Simulation summary

O-terminated diamond (110) contacted by RhBi | r2SCAN with HSE06 band edges (remark: this method failed its lab check) | Schottky barrier to the conduction band 4.10 eV | Schottky barrier to the valence band 1.20 eV
ZnTe (001) contacted by Cr | r2SCAN with HSE06 band edges (remark: this method failed a lab check: a barrier's change between two contacts on one III–V crystal; this method failed a lab check: a barrier's change between two nitrides or other such compounds on Si or Ge) | Schottky barrier to the conduction band 1.47 eV | Schottky barrier to the valence band 0.49 eV
AlN (0001) contacted by CaAg | r2SCAN | areal energy density of the interface 1.43 J/m^2
YGe3 (010) on top of AlSb (100) | r2SCAN+rVV10 | shortest nearest-neighbour distance across the interface 2.62 angstrom | interface dipole potential step ΔV -1.74 eV
Pb (111) on top of BaO-terminated BaZrO3 (001) | r2SCAN+rVV10 (remark: this method failed a lab check: a work of adhesion's change between two substrates) | separation work 0.49 J/m^2 | work of adhesion Wad (at most 2γ_metal) 0.49 J/m^2 | contact angle 87 deg
Pm-3m NiAl(110) on P3221 SiO2(01-11) | r2SCAN+rVV10 with HSE06 band edges (remark: this method failed a lab check: a barrier's change between two metals on one substrate) | Schottky barrier to the conduction band 3.34 eV | Schottky barrier to the valence band 4.52 eV
Mo3Ga (100) on top of Ca3VN3 (100) | r2SCAN+rVV10 | shortest nearest-neighbour distance across the interface 1.99 angstrom | interface dipole potential step ΔV 2.14 eV
amorphous Al0.6Be0.4O1.3 in contact with 4H-SiC | r2SCAN with hybrid band edges (remark: a learned potential made the glass; this method failed a lab check: barrier for electrons) | conduction-band offset ΔEc (Al0.6Be0.4O1.3 relative to 4H-SiC) 1.358 eV